{"compound": "LISe", "space_group": "P-4m2, No. 115", "measured": "LiInSe2 (orthorhombic, Pna21): electron mobility = 137 cm²/(V s)", "method": "PBEsol on HSE06 bands + SOC", "isotropically averaged electron mobility μ_e at 300 K [cm² V⁻¹ s⁻¹]": 320.5, "electron mobility in the ab plane at 300 K [cm² V⁻¹ s⁻¹]": 314.0, "electron mobility along the c axis at 300 K [cm² V⁻¹ s⁻¹]": 333.5, "one-third of the trace of the hole mobility tensor at 300 K [cm² V⁻¹ s⁻¹]": 33.04, "hole mobility in the ab plane at 300 K [cm² V⁻¹ s⁻¹]": 34.98, "hole mobility along the c axis at 300 K [cm² V⁻¹ s⁻¹]": 29.17}
{"compound": "B3NP2", "space_group": "Imm2, No. 44", "method": "PBEsol on HSE06 bands + SOC", "isotropically averaged electron mobility μ_e at 300 K [cm² V⁻¹ s⁻¹]": 583.1, "one-third of the trace of the hole mobility tensor at 300 K [cm² V⁻¹ s⁻¹]": 921.5}
{"compound": "Al3NAs2", "space_group": "I-4m2, No. 119", "method": "PBEsol on HSE06 bands + SOC", "isotropically averaged electron mobility μ_e at 300 K [cm² V⁻¹ s⁻¹]": 1403, "electron mobility in the ab plane at 300 K [cm² V⁻¹ s⁻¹]": 1165, "electron mobility along the c axis at 300 K [cm² V⁻¹ s⁻¹]": 1879, "one-third of the trace of the hole mobility tensor at 300 K [cm² V⁻¹ s⁻¹]": 233.9, "hole mobility in the ab plane at 300 K [cm² V⁻¹ s⁻¹]": 295.7, "hole mobility along the c axis at 300 K [cm² V⁻¹ s⁻¹]": 110.3}
{"compound": "zincblende zinc telluride", "measured": "electron mobility = 340 cm²/(V s) (zincblende, 300 K), hole mobility = 100 cm²/(V s) (zinc blende, approximate)", "method": "PBEsol on HSE06 bands + SOC", "isotropically averaged electron mobility μ_e at 300 K [cm² V⁻¹ s⁻¹]": 1230, "electron mobility along the stress direction at 300 K [cm² V⁻¹ s⁻¹]": 1230, "mean electron mobility transverse to the applied stress at 300 K [cm² V⁻¹ s⁻¹]": 1230, "one-third of the trace of the hole mobility tensor at 300 K [cm² V⁻¹ s⁻¹]": 143.8, "hole mobility parallel to the applied stress at 300 K [cm² V⁻¹ s⁻¹]": 143.8, "mean transverse hole mobility μ_h (⊥ loading axis, T = 300 K) [cm² V⁻¹ s⁻¹]": 143.8}